Relaxed structures from a DFT study of W on Hf's site near the interface of monoclinic HfO2(001) on amorphous SiO2

They can include metastable forms and reference structures, such as a clean host or a free molecule. Learned potentials proposed many of the starting structures, and made any amorphous part.

A periodic cell (Hf49O178Si39W, charge -1, net moment 1 μB), relaxed in r2SCAN:
267
Lattice="11.4649 0 0 0.1224 11.5557 0 0 0 26.6217" pbc="T T T"
O 10.548 1.795 0.091
O 0.528 4.018 0.085
O 1.042 6.633 0.066
O 7.871 8.731 0.112
O 3.471 11.25 0.081
O 2.942 8.484 0.183
O 6.22 4.188 0.289
O 2.789 2.233 0.505
O 9.673 5.283 0.505
O 0.651 9.242 0.539
O 7.498 0.203 0.647
Hf 5.718 11.389 0.718
W 3.945 6.92 1.045
Hf 9.956 8.968 0.975
Hf 0.814 2.209 1.238
Hf 7.828 4.466 1.257
Hf 9.175 0.76 1.407
Hf 4.764 3.248 1.391
Hf 0.164 5.573 1.578
Hf 2.432 10.062 1.567
O 3.528 4.886 1.699
Hf 6.67 7.881 1.681
O 1.209 0.265 1.768
O 8.365 2.654 1.793
O 5.855 9.718 1.899
O 5.443 6.289 2.018
O 10.628 7.342 1.981
O 5.494 1.434 2.372
O 7.862 6.164 2.432
O 10.17 10.654 2.404
O 0.918 3.739 2.554
O 3.377 8.279 2.587
O 10.842 1.716 2.744
O 8.582 8.683 2.674
O 6.351 3.964 2.81
O 3.865 10.962 2.788
O 1.561 6.258 2.905
O 3.571 2.861 3.211
O 10.322 5.102 3.222
O 8.206 0.559 3.29
O 1.315 9.719 3.295
Hf 2.633 4.638 3.632
Hf 7.166 2.27 3.689
Hf 9.466 6.97 3.678
O 6.169 7.784 3.729
Hf 0.357 11.536 3.655
Hf 4.887 9.376 3.79
Hf 3.993 1.062 4.015
Hf 10.873 3.361 4.145
Hf 6.259 5.74 4.054
Hf 8.678 10.283 4.075
Hf 1.772 7.899 4.152
O 1.951 0.806 4.393
O 6.656 10.211 4.427
O 8.869 3.032 4.503
O 4.299 5.423 4.467
O 11.212 7.589 4.556
O 5.874 1.333 5.048
O 10.564 10.547 5.047
O 1.32 3.651 5.1
O 8.21 5.929 5.086
O 3.666 8.264 5.171
O 11.165 1.468 5.338
O 6.595 3.789 5.366
O 2.065 6.105 5.446
O 8.93 8.404 5.351
O 4.376 10.745 5.366
O 3.604 2.056 5.898
O 1.366 8.966 5.943
O 8.306 11.291 5.947
O 10.501 4.393 5.953
O 5.949 6.547 6.054
Hf 1.604 1.757 6.269
Hf 8.466 4.083 6.307
Hf 10.84 8.632 6.325
Hf 6.3 10.998 6.299
Hf 3.936 6.365 6.378
Hf 9.915 0.434 6.7
Hf 5.327 2.772 6.698
Hf 7.676 7.344 6.733
Hf 3.11 9.665 6.737
Hf 0.777 5.072 6.77
O 2.135 11.459 7.035
O 8.968 2.255 7.123
O 4.349 4.533 7.136
O 6.685 9.122 7.059
O 11.309 6.863 7.225
O 10.886 10.292 7.646
O 6.222 1.076 7.662
O 1.657 3.366 7.714
O 8.575 5.673 7.753
O 4.003 7.969 7.774
O 4.786 10.54 7.939
O 0.106 1.31 7.954
O 7.015 3.651 7.983
O 9.345 8.213 8.015
O 2.446 5.931 8.055
O 8.84 0.105 8.529
O 4.282 2.442 8.545
O 2.018 9.319 8.518
O 11.154 4.721 8.623
O 6.666 7.049 8.673
Hf 7.919 1.894 8.886
Hf 5.669 8.819 8.924
Hf 1.09 11.128 8.868
Hf 3.32 4.217 8.968
Hf 10.229 6.532 9.043
Hf 4.709 0.612 9.277
Hf 9.387 9.845 9.336
Hf 0.164 2.909 9.363
Hf 7.105 5.223 9.41
Hf 2.496 7.567 9.442
O 2.71 0.265 9.671
O 7.395 9.558 9.704
O 9.641 2.457 9.87
O 5.098 4.91 9.852
O 0.526 7.126 9.909
O 6.596 0.848 10.249
O 11.264 10.133 10.204
O 2.025 3.181 10.309
O 8.962 5.397 10.397
O 4.431 7.742 10.393
O 0.462 1.001 10.548
O 7.332 3.307 10.526
O 5.14 10.238 10.51
O 2.828 5.607 10.639
O 9.685 7.932 10.723
O 4.322 1.621 11.081
O 2.111 8.856 11.112
O 8.97 10.962 11.134
O 11.254 3.886 11.261
Hf 2.317 1.214 11.525
O 6.718 6.13 11.524
Hf 9.216 3.647 11.578
Hf 4.714 5.933 11.616
Hf 7.061 10.47 11.585
Hf 0.116 8.269 11.695
Hf 6.138 2.205 11.781
Hf 10.751 11.543 11.823
Hf 3.855 9.476 11.893
Hf 1.561 4.595 12.024
Hf 8.417 7.043 12.36
O 7.529 8.769 12.362
O 3.03 11.155 12.367
O 5.01 3.856 12.483
O 1.462 6.893 12.565
O 11.004 9.848 12.716
O 9.642 1.661 12.796
O 7.208 0.677 12.875
O 2.539 2.892 12.853
O 7.61 3.084 13.044
O 4.009 7.733 13.009
O 9.359 4.945 13.097
O 5.465 10.507 13.083
O 0.688 0.664 13.152
O 10.487 7.085 13.166
O 3.293 5.405 13.264
Si 4.002 3.101 13.537
O 4.774 1.594 13.623
Si 8.25 1.715 13.637
Si 2.718 6.894 13.579
O 0.489 4.795 13.66
Si 10.6 5.599 13.93
Si 5.031 0.04 14.238
O 1.598 9.821 14.263
O 8.073 6.949 14.356
Si 0.828 11.287 14.461
O 3.905 3.547 15.046
O 2.298 7.396 15.068
O 3.937 11.003 15.088
O 10.792 11.028 15.078
O 8.199 1.683 15.265
O 6.139 0.236 15.39
O 10.426 5.417 15.537
Si 1.593 8.785 15.522
O 8.933 9.137 15.579
O 1.533 0.412 15.706
Si 8.211 7.675 15.767
O 11.502 8.614 15.909
Si 10.348 9.767 16.007
Si 6.893 1.378 16.227
Si 2.898 11.103 16.303
O 5.992 2.726 16.443
O 6.75 7.849 16.423
Si 4.602 3.578 16.485
O 2.41 9.587 16.687
O 4.785 5.148 16.811
O 9.013 6.904 16.983
Si 10.25 5.873 17.072
O 3.507 2.952 17.486
O 10.285 10.282 17.524
O 3.418 0.296 17.573
O 0.124 6.614 17.605
O 4.548 7.714 17.647
O 7.23 0.771 17.69
Si 6.06 8.32 17.787
Si 4.178 6.154 17.931
O 6.305 9.908 17.866
O 2.593 5.99 18.088
O 10.021 4.682 18.197
Si 3.078 1.676 18.362
O 1.504 1.686 18.696
Si 7.045 11.077 18.707
Si 1.196 6.38 18.781
Si 10.084 10.556 19.088
O 6.604 7.714 19.207
O 4.913 5.693 19.294
O 8.479 10.658 19.359
O 10.744 0.358 19.466
O 3.993 1.741 19.674
Si 10.706 4.376 19.668
O 0.65 5.18 19.719
O 1.368 7.715 19.657
Si 0.389 1.459 19.855
O 5.975 11.403 19.87
O 11.02 2.829 19.974
O 10.769 9.367 19.961
Si 6.095 6.452 20.084
O 7.344 5.471 20.317
Si 0.761 8.915 20.53
O 1.835 10.14 20.46
Si 4.838 0.806 20.678
O 9.769 4.857 20.897
O 1.195 1.012 21.211
O 3.699 0.009 21.546
O 5.841 1.747 21.505
Si 8.311 5.038 21.54
O 5.437 6.829 21.528
Si 2.219 11.252 21.596
O 5.155 4.201 22.015
O 7.715 3.635 22.148
O 0.626 8.473 22.085
Si 6.22 3.029 22.389
Si 5.031 5.705 22.626
O 8.322 6.232 22.656
O 1.767 10.618 23.035
O 3.596 5.901 23.285
Si 0.824 9.326 23.453
O 6.063 2.482 23.909
O 6.077 5.758 23.853
Si 7.429 6.604 23.98
O 10.844 9.795 23.974
O 7.072 8.151 24.235
O 10.147 0.675 24.338
O 11.38 2.947 24.414
O 1.786 4.781 24.532
O 8.326 10.335 24.517
O 3.576 1.404 24.609
O 1.455 8.426 24.636
Si 3.312 5.211 24.741
O 10.717 5.436 24.738
Si 9.845 10.728 24.82
Si 4.839 2.409 24.946
O 4.175 3.871 25.025
Si 0.378 4.346 25.111
Si 11.153 1.57 25.195
O 8.183 6.017 25.282
Si 7.268 9.374 25.312
O 1.162 0.956 25.627
O 5.965 10.221 25.705
Si 9.725 6.202 25.762
O 3.719 6.214 25.908
Si 2.779 1.027 25.98
O 10.119 7.734 25.956
Si 1.42 8.122 26.233
O 5.267 1.823 26.405
O 10.009 10.723 26.435

A periodic cell (Hf49O178Si39W, charge -3, net moment 1 μB), relaxed in r2SCAN:
267
Lattice="11.4649 0 0 0.1224 11.5557 0 0 0 26.6217" pbc="T T T"
O 10.562 1.776 0.091
O 0.518 4.024 0.076
O 1.007 6.647 0.051
O 7.854 8.725 0.122
O 3.469 11.249 0.076
O 2.93 8.527 0.176
O 6.239 4.184 0.266
O 2.749 2.224 0.459
O 9.669 5.288 0.503
O 0.629 9.25 0.543
O 7.488 0.212 0.656
Hf 5.701 11.388 0.75
W 3.943 6.9 1.033
Hf 9.945 8.973 0.987
Hf 0.814 2.22 1.245
Hf 7.821 4.486 1.268
Hf 9.164 0.774 1.415
Hf 4.789 3.264 1.393
Hf 0.168 5.591 1.578
Hf 2.437 10.055 1.575
O 3.505 4.811 1.657
Hf 6.622 7.852 1.686
O 1.207 0.282 1.766
O 8.377 2.672 1.788
O 5.867 9.728 1.908
O 10.624 7.345 1.974
O 5.466 6.244 2.112
O 5.513 1.436 2.379
O 7.889 6.18 2.443
O 10.17 10.676 2.395
O 0.916 3.749 2.551
O 3.364 8.357 2.638
O 8.611 8.704 2.695
O 10.84 1.734 2.75
O 6.357 3.958 2.806
O 3.881 10.997 2.768
O 1.58 6.276 2.886
O 3.578 2.853 3.216
O 10.34 5.12 3.234
O 8.22 0.58 3.302
O 1.295 9.74 3.298
Hf 2.649 4.642 3.602
Hf 7.168 2.282 3.699
Hf 9.464 6.99 3.688
Hf 0.355 11.55 3.654
O 6.19 7.822 3.761
Hf 4.886 9.383 3.79
Hf 3.999 1.066 4.021
Hf 6.244 5.765 4.045
Hf 10.879 3.377 4.15
Hf 1.793 7.919 4.149
Hf 8.677 10.293 4.082
O 1.952 0.815 4.397
O 6.66 10.256 4.426
O 8.874 3.053 4.5
O 4.291 5.416 4.479
O 11.219 7.617 4.548
O 10.564 10.569 5.05
O 5.878 1.346 5.058
O 1.331 3.669 5.092
O 8.217 5.947 5.096
O 3.679 8.268 5.196
O 11.168 1.487 5.346
O 6.598 3.793 5.36
O 2.059 6.133 5.445
O 8.934 8.424 5.361
O 4.372 10.754 5.366
O 3.609 2.058 5.908
O 1.374 8.989 5.941
O 10.507 4.395 5.965
O 8.31 11.29 5.974
O 5.945 6.556 6.061
Hf 1.609 1.772 6.271
Hf 8.463 4.089 6.311
Hf 10.847 8.65 6.321
Hf 6.302 11.014 6.303
Hf 3.932 6.377 6.38
Hf 9.912 0.462 6.714
Hf 5.335 2.786 6.704
Hf 7.673 7.355 6.733
Hf 3.116 9.677 6.746
Hf 0.781 5.094 6.765
O 2.137 11.472 7.04
O 8.948 2.257 7.115
O 4.341 4.539 7.128
O 6.681 9.136 7.053
O 11.308 6.882 7.217
O 6.223 1.087 7.669
O 1.659 3.385 7.71
O 10.89 10.307 7.653
O 8.583 5.682 7.757
O 4.004 7.98 7.787
O 4.787 10.552 7.944
O 0.114 1.326 7.959
O 7.009 3.666 7.967
O 9.348 8.228 8.019
O 2.448 5.949 8.052
O 2.018 9.332 8.524
O 8.868 0.136 8.564
O 4.285 2.46 8.55
O 11.183 4.758 8.632
O 6.67 7.079 8.664
Hf 7.907 1.911 8.928
Hf 5.674 8.833 8.925
Hf 1.089 11.143 8.871
Hf 3.325 4.233 8.965
Hf 10.226 6.545 9.05
Hf 4.723 0.631 9.285
Hf 9.399 9.858 9.341
Hf 0.178 2.937 9.364
Hf 7.122 5.24 9.402
Hf 2.5 7.576 9.444
O 2.715 0.265 9.672
O 7.407 9.572 9.699
O 9.65 2.567 9.783
O 5.076 4.975 9.817
O 0.526 7.152 9.909
O 6.599 0.809 10.243
O 11.279 10.14 10.217
O 2.054 3.179 10.31
O 8.961 5.457 10.423
O 4.425 7.757 10.4
O 7.237 3.428 10.496
O 5.15 10.234 10.521
O 0.461 1.013 10.557
O 2.804 5.617 10.643
O 9.696 7.959 10.728
O 4.351 1.605 11.089
O 2.114 8.859 11.122
O 8.99 10.952 11.154
O 11.268 3.853 11.272
Hf 2.349 1.213 11.512
O 6.702 6.148 11.52
Hf 9.159 3.558 11.561
Hf 4.714 5.923 11.604
Hf 7.078 10.457 11.595
Hf 0.123 8.273 11.698
Hf 6.227 2.193 11.783
Hf 10.765 11.547 11.839
Hf 3.865 9.47 11.893
Hf 1.555 4.573 12.02
Hf 8.436 7.003 12.311
O 7.546 8.745 12.348
O 3.039 11.15 12.372
O 5.038 3.864 12.467
O 1.456 6.904 12.584
O 11.033 9.852 12.739
O 7.243 0.616 12.937
O 9.68 1.64 12.865
O 2.565 2.88 12.853
O 4.009 7.737 13.025
O 7.59 3.068 13.146
O 9.338 4.923 13.075
O 5.475 10.48 13.101
O 0.707 0.661 13.173
O 10.484 7.065 13.161
O 3.292 5.401 13.265
Si 4.042 3.088 13.504
O 4.808 1.583 13.625
Si 2.721 6.888 13.578
Si 8.266 1.686 13.665
O 0.488 4.782 13.665
Si 10.579 5.563 13.899
Si 5.053 0.036 14.233
O 8.068 6.923 14.338
O 1.613 9.812 14.281
Si 0.834 11.275 14.466
O 3.942 3.533 15.021
O 2.311 7.38 15.081
O 3.944 11.015 15.087
O 10.803 11.014 15.101
O 8.222 1.645 15.306
O 6.13 0.221 15.424
O 10.406 5.38 15.521
Si 1.611 8.77 15.531
O 8.947 9.111 15.563
O 1.53 0.393 15.728
Si 8.215 7.65 15.737
O 11.522 8.607 15.936
Si 10.353 9.745 16.006
Si 6.902 1.363 16.24
Si 2.909 11.092 16.3
O 6.76 7.837 16.416
O 6.008 2.718 16.466
Si 4.615 3.564 16.465
O 2.437 9.572 16.694
O 4.781 5.136 16.802
Si 10.242 5.846 17.047
O 9.014 6.888 16.97
O 3.51 2.939 17.465
O 10.249 10.247 17.531
O 3.418 0.281 17.583
O 0.124 6.576 17.584
O 4.559 7.697 17.65
O 7.224 0.762 17.715
Si 6.075 8.297 17.782
Si 4.18 6.137 17.925
O 6.322 9.883 17.88
O 2.595 5.984 18.099
O 10.009 4.67 18.194
Si 3.083 1.671 18.349
O 1.508 1.696 18.69
Si 7.041 11.066 18.719
Si 1.186 6.367 18.77
Si 10.075 10.549 19.089
O 6.615 7.682 19.201
O 4.917 5.667 19.284
O 10.748 0.353 19.436
O 8.475 10.66 19.386
O 1.342 7.708 19.642
O 3.995 1.742 19.666
Si 10.693 4.37 19.665
O 0.639 5.172 19.716
Si 0.387 1.456 19.838
O 5.956 11.381 19.874
O 11.011 2.82 19.965
O 10.761 9.371 19.974
Si 6.095 6.425 20.081
O 7.341 5.441 20.314
Si 0.755 8.908 20.532
O 1.833 10.13 20.451
Si 4.832 0.804 20.674
O 9.762 4.848 20.899
O 1.185 1.003 21.196
O 3.687 0.01 21.536
O 5.848 1.738 21.492
Si 8.303 5.026 21.55
O 5.43 6.81 21.515
Si 2.208 11.243 21.59
O 5.165 4.187 22
O 0.627 8.463 22.084
O 7.718 3.617 22.155
Si 6.219 3.014 22.396
Si 5.017 5.687 22.621
O 8.298 6.23 22.65
O 1.754 10.611 23.021
O 3.568 5.872 23.241
Si 0.806 9.324 23.458
O 6.061 5.752 23.845
O 6.055 2.456 23.906
O 10.818 9.803 23.937
Si 7.41 6.601 23.99
O 7.048 8.146 24.241
O 10.113 0.67 24.335
O 11.342 2.933 24.417
O 1.753 4.733 24.472
O 8.305 10.314 24.51
O 3.573 1.38 24.594
O 1.431 8.438 24.64
Si 3.271 5.195 24.714
O 10.702 5.434 24.73
Si 9.82 10.718 24.816
Si 4.821 2.398 24.945
O 4.161 3.86 24.962
Si 0.357 4.334 25.103
Si 11.144 1.545 25.191
O 8.179 6.005 25.271
Si 7.247 9.367 25.334
O 1.152 0.898 25.554
O 5.956 10.235 25.711
Si 9.718 6.207 25.764
O 3.615 6.207 25.862
O 10.091 7.743 25.944
Si 2.756 1.004 25.959
Si 1.425 8.137 26.248
O 5.25 1.831 26.405
O 9.994 10.715 26.422

A periodic cell (Hf49O178Si39W, charge -2, net moment 2 μB), relaxed in r2SCAN:
267
Lattice="11.4649 0 0 0.1224 11.5557 0 0 0 26.6217" pbc="T T T"
O 10.55 1.781 0.089
O 0.523 4.017 0.07
O 1.012 6.643 0.053
O 7.856 8.722 0.124
O 3.468 11.246 0.077
O 2.936 8.521 0.175
O 6.236 4.174 0.271
O 2.767 2.221 0.475
O 9.674 5.28 0.505
O 0.633 9.244 0.539
O 7.489 0.208 0.651
Hf 5.705 11.379 0.734
W 3.946 6.893 1.027
Hf 9.949 8.965 0.979
Hf 0.815 2.212 1.231
Hf 7.822 4.478 1.264
Hf 9.166 0.767 1.406
Hf 4.784 3.249 1.383
Hf 0.171 5.582 1.568
Hf 2.438 10.048 1.568
O 3.505 4.803 1.659
Hf 6.621 7.847 1.678
O 1.206 0.274 1.766
O 8.374 2.663 1.795
O 5.867 9.721 1.909
O 10.63 7.338 1.976
O 5.459 6.242 2.118
O 5.514 1.429 2.38
O 7.887 6.173 2.439
O 10.171 10.671 2.397
O 0.919 3.741 2.546
O 3.363 8.348 2.638
O 10.842 1.728 2.746
O 8.615 8.696 2.694
O 6.359 3.953 2.811
O 3.877 10.986 2.772
O 1.578 6.266 2.89
O 3.578 2.842 3.218
O 10.336 5.109 3.228
O 8.216 0.569 3.296
O 1.293 9.728 3.295
Hf 2.653 4.63 3.587
Hf 0.358 11.54 3.642
Hf 7.169 2.271 3.689
Hf 9.466 6.98 3.675
O 6.194 7.815 3.762
Hf 4.885 9.371 3.782
Hf 4.003 1.055 4.012
Hf 6.239 5.76 4.035
Hf 10.88 3.369 4.136
Hf 1.794 7.909 4.14
Hf 8.68 10.286 4.069
O 1.954 0.804 4.4
O 6.663 10.243 4.428
O 8.875 3.04 4.506
O 4.29 5.401 4.49
O 11.219 7.603 4.553
O 10.564 10.556 5.05
O 5.877 1.335 5.059
O 1.328 3.657 5.094
O 8.217 5.936 5.097
O 3.679 8.254 5.197
O 11.168 1.475 5.342
O 6.6 3.782 5.373
O 8.933 8.413 5.363
O 4.374 10.74 5.368
O 2.056 6.125 5.454
O 3.609 2.056 5.909
O 1.374 8.983 5.939
O 10.508 4.397 5.956
O 8.311 11.297 5.963
O 5.945 6.551 6.066
Hf 1.61 1.763 6.257
Hf 8.469 4.093 6.295
Hf 10.85 8.639 6.31
Hf 6.306 11.004 6.29
Hf 3.932 6.368 6.375
Hf 9.922 0.441 6.692
Hf 5.33 2.776 6.695
Hf 7.676 7.345 6.721
Hf 3.116 9.666 6.735
Hf 0.783 5.078 6.755
O 2.14 11.465 7.044
O 8.973 2.262 7.128
O 4.353 4.535 7.15
O 6.685 9.126 7.064
O 11.311 6.87 7.226
O 10.891 10.3 7.649
O 6.227 1.083 7.67
O 1.661 3.375 7.716
O 8.578 5.68 7.76
O 4.004 7.973 7.791
O 4.79 10.547 7.945
O 0.109 1.318 7.958
O 7.019 3.659 7.988
O 9.349 8.22 8.022
O 2.448 5.936 8.061
O 8.848 0.113 8.538
O 2.016 9.321 8.522
O 4.285 2.444 8.555
O 11.155 4.726 8.627
O 6.668 7.053 8.682
Hf 7.923 1.899 8.878
Hf 5.674 8.822 8.918
Hf 1.093 11.133 8.861
Hf 3.322 4.219 8.963
Hf 10.233 6.537 9.033
Hf 4.716 0.615 9.275
Hf 9.393 9.851 9.328
Hf 0.168 2.916 9.356
Hf 7.109 5.226 9.403
Hf 2.501 7.571 9.438
O 2.716 0.262 9.679
O 7.401 9.562 9.708
O 9.646 2.463 9.876
O 5.101 4.914 9.86
O 0.528 7.134 9.911
O 11.266 10.134 10.208
O 6.6 0.849 10.254
O 2.025 3.18 10.313
O 8.961 5.404 10.406
O 4.432 7.744 10.405
O 0.465 1.003 10.549
O 7.334 3.311 10.528
O 5.144 10.238 10.514
O 2.828 5.607 10.642
O 9.687 7.932 10.733
O 4.327 1.623 11.088
O 2.112 8.865 11.116
O 8.973 10.965 11.14
O 11.258 3.895 11.265
Hf 2.322 1.214 11.52
O 6.719 6.136 11.538
Hf 9.219 3.655 11.573
Hf 4.718 5.939 11.612
Hf 7.066 10.47 11.582
Hf 0.119 8.275 11.692
Hf 6.143 2.208 11.778
Hf 10.754 11.546 11.818
Hf 3.855 9.48 11.892
Hf 1.565 4.596 12.02
Hf 8.425 7.044 12.352
O 7.537 8.771 12.369
O 3.036 11.16 12.38
O 5.014 3.854 12.491
O 1.465 6.9 12.565
O 11.012 9.855 12.722
O 9.647 1.661 12.803
O 7.209 0.68 12.88
O 2.54 2.893 12.853
O 7.614 3.088 13.046
O 4.006 7.75 13.025
O 9.367 4.946 13.101
O 5.472 10.503 13.087
O 0.689 0.668 13.155
O 10.494 7.089 13.174
O 3.299 5.413 13.267
Si 4.003 3.096 13.535
O 4.774 1.591 13.63
Si 8.253 1.717 13.636
Si 2.718 6.9 13.58
O 0.5 4.8 13.666
Si 10.607 5.601 13.93
Si 5.031 0.037 14.236
O 1.598 9.82 14.269
O 8.084 6.948 14.359
Si 0.826 11.286 14.457
O 3.894 3.535 15.046
O 2.292 7.393 15.073
O 3.941 10.997 15.092
O 10.792 11.031 15.083
O 8.197 1.685 15.267
O 6.137 0.233 15.393
O 10.429 5.411 15.54
Si 1.592 8.784 15.527
O 8.931 9.142 15.588
O 1.533 0.41 15.705
Si 8.219 7.673 15.767
O 11.501 8.619 15.92
Si 10.347 9.772 16.012
Si 6.891 1.378 16.225
Si 2.898 11.102 16.301
O 5.989 2.726 16.442
O 6.758 7.833 16.429
Si 4.597 3.577 16.481
O 2.411 9.587 16.691
O 4.778 5.149 16.796
O 9.028 6.91 16.986
Si 10.259 5.872 17.072
O 3.509 2.956 17.493
O 10.281 10.293 17.528
O 3.417 0.299 17.57
O 0.14 6.606 17.599
O 7.226 0.772 17.691
O 4.555 7.711 17.652
Si 6.07 8.311 17.792
Si 4.186 6.149 17.93
O 6.321 9.898 17.863
O 2.603 5.988 18.105
O 10.027 4.689 18.206
Si 3.079 1.676 18.363
O 1.505 1.688 18.696
Si 7.045 11.076 18.706
Si 1.202 6.385 18.786
Si 10.084 10.565 19.093
O 6.611 7.706 19.212
O 4.936 5.675 19.278
O 8.479 10.668 19.365
O 10.743 0.368 19.47
O 1.369 7.728 19.648
O 3.994 1.738 19.676
Si 10.708 4.385 19.68
O 0.65 5.193 19.73
Si 0.393 1.465 19.86
O 5.963 11.391 19.861
O 11.028 2.837 19.976
O 10.769 9.375 19.961
Si 6.104 6.438 20.087
O 7.356 5.462 20.317
Si 0.763 8.923 20.532
O 1.834 10.15 20.457
Si 4.84 0.802 20.679
O 9.772 4.859 20.91
O 1.2 1.019 21.213
O 3.7 0.009 21.547
O 5.86 1.736 21.491
O 5.431 6.811 21.519
Si 8.311 5.033 21.554
Si 2.218 11.254 21.602
O 5.169 4.185 21.995
O 0.628 8.475 22.081
O 7.723 3.622 22.152
Si 6.226 3.016 22.392
Si 5.02 5.684 22.619
O 8.305 6.229 22.663
O 1.76 10.617 23.032
O 3.571 5.864 23.241
Si 0.813 9.325 23.459
O 6.061 5.744 23.847
O 6.057 2.458 23.902
Si 7.41 6.593 23.996
O 10.826 9.797 23.951
O 7.049 8.138 24.246
O 10.119 0.665 24.336
O 11.336 2.933 24.41
O 1.756 4.728 24.469
O 8.309 10.309 24.514
O 3.572 1.379 24.595
O 1.439 8.431 24.636
Si 3.274 5.188 24.711
O 10.702 5.433 24.73
Si 9.824 10.714 24.817
Si 4.826 2.394 24.939
O 4.163 3.855 24.976
Si 0.357 4.331 25.095
Si 11.139 1.551 25.19
O 8.174 5.998 25.284
Si 7.251 9.36 25.331
O 1.151 0.926 25.584
O 5.957 10.225 25.709
Si 9.716 6.198 25.763
O 3.614 6.202 25.862
O 10.092 7.734 25.948
Si 2.764 1.008 25.965
Si 1.431 8.131 26.241
O 5.255 1.819 26.399
O 9.996 10.715 26.427
